Simulation summary

α-Sr2VO4 (I4/mmm), (001) surface, 18.9 Å film
functional: DFT (PBEsol)
remark: doubtful: differences from other cells or methods may come from unequal k-meshes, smearings or other settings
net moment: 0.10 μB/atom

Fe₃CoNi (R3m), (11-20) surface plane, 3.7 Å slab
functional: DFT (PBEsol)
remark: not the ground state
net moment: 2.14 μB/atom

Mn₂AuC (R-3m), (11-20) surface plane, 7.2 Å slab
functional: WC
net moment: 1.30 μB/atom

NiGeO₃ (R-3)
functional: vdW-DF-cx
net moment: 0.40 μB/atom

Rb₂NaMnH₆ (P-3m1), (11-20) surface plane, 11.9 Å slab
functional: HISS
net moment: 0.20 μB/atom

K₂MnGeF₆ (R-3), (10-10) surface plane, 7.0 Å slab
functional: DFT (PBEsol)
net moment: 0.50 μB/atom

Mn₂FeSn (F-43m), (110) surface plane, 4.2 Å slab
functional: DFT-LDA
net moment: 2.65 μB/atom

RuRhCoAl (P3m1), (11-20) surface, 6.8 Å film
functional: HSE06 hybrid DFT
net moment: 0.98 μB/atom

CaFeO₃ (calcium ferrate(IV)) (Pnma), (100) surface plane, 10.5 Å slab
functional: HSE06 hybrid DFT
net moment: 0.80 μB/atom

Co₁₀NiPtAl₄ (Imm2)
functional: WC
net moment: 0.81 μB/atom

MnNi₂ (I4₁/amd), (001) surface plane, 10.8 Å slab
functional: HSEsol
net moment: 1.80 μB/atom

MnCoO₄ (Imma), (110) surface plane, 4.0 Å slab
functional: DFT-LDA
net moment: 0.33 μB/atom

NdOBr (neodymium oxybromide) (P4/nmm), (100) surface plane, 4.0 Å slab
functional: MVS
net moment: 1.00 μB/atom

Co₄PtNi₈ (C2/m)
functional: r2SCAN meta-GGA
net moment: 1.06 μB/atom

Pt2Cu, (0001) film, about 13 Å thick, with Ni for the outermost Pt
functional: DFT (PBEsol)
remark: doubtful
net moment: 0.24 μB/atom

FeZn₂ (I4/mmm)
functional: r2SCAN meta-GGA
net moment: 0.88 μB/atom

Pt4NiCu5, (100) film, about 13 Å thick (on the ordered crystal's own axes), with Co for the outermost Cu
functional: DFT (PBEsol)
net moment: 0.37 μB/atom

FeIr₂Pt (I-4m2), (100) surface plane, 7.6 Å slab
functional: HSE06 hybrid DFT
net moment: 1.10 μB/atom

Fe₂Co, slab cut parallel to the (001) plane, t_film ≈ 12 Å, surface ∥ parent {110}_cubic
functional: DFT (PBEsol)
net moment: 2.30 μB/atom

HfZrCoSi₂ (I-4m2), (100) surface plane, 7.6 Å slab
functional: HSE06 hybrid DFT
net moment: 0.51 μB/atom

Nb₄CrN₅ (I4/m), (100) surface plane, 10.3 Å slab
functional: r2SCAN+rVV10
net moment: 0.35 μB/atom

Pt₂PdNi₆ (P4₂/mnm), (100) surface plane, 15.3 Å slab
functional: DFT (PBEsol)
net moment: 0.60 μB/atom

TiCr₂O₆ (P-31m)
functional: DFT-LDA
net moment: 0.44 μB/atom

MnFeAl₂ (I-4m2), (100) surface plane, 5.4 Å slab
functional: DFT-LDA
net moment: 1.21 μB/atom